Calculated properties

amorphous SiO2 with 4.1 OH/nm², reaction O-H* + Ru(EtCp)(dmpd) → O-Ru(EtCp)* + Hdmpd (Ru(EtCp)(dmpd) = (2,4-dimethylpentadienyl)(ethylcyclopentadienyl)ruthenium) at a full inhibitor layer of bis(dimethylamino)dimethylsilane (bound by SiMe2(NMe2)2 + H* → SiC4H12N* + C2H7N; 2.1 per nm²), 1.45 nm² cell, gas at 10 Pa by transition-state theory on ωB97M-V//r2SCAN+rVV10 (remark: not checked against measurements; one patch of a glass that a learned potential made; the slab has a lower form; with estimated vibrations) → log₁₀ of the net reaction rate per surface site (s⁻¹) at 150 °C, side reactions ignored -12.7, log₁₀ of the net reaction rate per surface site (s⁻¹) at 250 °C, side reactions ignored -9.3, log₁₀ of the net reaction rate per surface site (s⁻¹) at 350 °C, side reactions ignored -7.0
reaction Ir(cod)* → Ir* + cod* on Al/Ir-terminated IrAl(110), cod: 1,5-cyclooctadiene by RPBE//rev-vdW-DF2 (remark: a much lower path may exist; DFT didn't follow the whole path) → barrier height from the adsorbed reactant to the transition state 2.74 eV
IrF on F-precovered Ir(211) (5.5 F/nm²), 1.09 nm² cell by rev-vdW-DF2 → q_Bader(ads) -0.01 e, adsorption-induced work function shift Δφ 0.19 eV, top harmonic vibrational frequency of the adsorbed species 631 cm-1
amorphous indium zinc oxide with an atomic In:Zn ratio of 1:2, In atom (bonded to 4 O and 1 H; to 5 O without the defect; 2.25 Å from the defect) at interstitial H (charge -1; as H on metal; nearest metals Zn at 1.6 Å, In at 2.3 Å, In at 2.5 Å, Zn at 2.8 Å and In at 3.1 Å) by HSE06 on r2SCAN geometries (remark: such values missed their lab check, which had only other elements; a learned potential made the glass; the structure isn't a minimum in HSE06; usually not the lowest form at this charge; includes a lasting rearrangement of the glass; the sign means little, as η is near 1) → ¹¹⁵In quadrupolar coupling constant C_Q -271 MHz
P-4m2 Si3Ge doped with 1.5×10²¹ cm⁻³ Te (12.5% of the Ge sites), ordered alloy, periodic array of neutral dopants, at the undoped r2SCAN lattice, no spin-orbit coupling by TASK on r2SCAN geometries (remark: the same calculation in HSE06 missed its lab check) → computed bandgap shift of the undoped host with the same number of added electrons and a uniform compensating background -0.074 eV
gaseous SiMeEt, name: ethyl(methyl)silicon by r2SCAN-D4//ωB97X-D3(BJ) (remark: this method's mean absolute error is over its lab check's limit) → adiabatic electron affinity 0.72 eV
hexagonal La2O3 (No. 164), Mn replacing La (MnLa), net spin 4 μB at charge 0 and 5 μB at charge -1 by HISS → configuration-coordinate difference ΔQ between the q = 0 and q = -1 equilibrium geometries 8.91 amu^½ Å, max. atomic displacement, 0/-1 0.82 Å
C substituting for one Al atom at a depth of 4.3 Å in Al/Rh-terminated RhAl(110), C relaxes off the site by rev-vdW-DF2 (remark: this method missed its lab check on pure metals) → ΔE_f(C_Al) vs. CH4(g) − 2 H2(g) and solid Al 6.27 eV
4H-SiC, Ni replacing Si (NiSi), in its lowest form at each charge by hybrid DFT (HSE06) (remark: not checked against measurements) → CTL (0/-1) referenced to the valence band edge, cell volume changed hydrostatically by -1.5% 0.936 eV, CTL (0/-1) referenced to the valence band edge, cell volume changed hydrostatically by +1.5% 0.883 eV, (0/-1) charge transition level above the VBM at -2% biaxial strain in the (001) plane 0.970 eV, defect level E(0/-1) − E_v in the most stable orientation, uniaxially stressed along [100] to -1% strain 0.920 eV, defect level E(0/-1) − E_v in the most stable orientation, uniaxially stressed along [100] to +1% strain 0.893 eV
product complex (PC) for the ligand exchange MoO2Br2(g) + SiH(CH3)3(g) → MoH(O)2Br(g) + SiBr(CH3)3(g), singlet by ωB97X-D3(BJ) → Mo-Br bond length (bond that breaks during the reaction) 2.95 Å, Mo–Br Mayer BO (bond cleaved in the reaction) 0.32, Si-H bond length (bond that breaks during the reaction) 4.52 Å, Si–H Mayer BO (bond cleaved in the reaction) 0.00, Mo–H distance (bond formed in the reaction) 1.70 Å, Mayer bond order for the molybdenum–hydrogen bond established in the course of the reaction 0.93
excess hydrogen atom in a-Ta36Si14N50, mean over cells, without zero-point energy by DFT (r2SCAN) (remark: not checked against measurements; a cell of the glass isn't fully settled; a learned potential made the glass) → energy of solution per solute atom at the most favorable site with respect to gas-phase H2 -0.55 eV
dissociative ionization of gaseous TiO(OH)2 to TiO(OH)⁺ + OH + 2e⁻ by electron impact by CCSD(T)//ωB97X-D3(BJ) (remark: not checked against measurements; some of this molecule's thresholds have a large triples correction) → thermochemical threshold at 0 K 12.45 eV